{"compound": "LiBr", "system": "(001) film, about 14 Å thick", "method": "r2SCAN", "electron affinity [eV]": 1.06}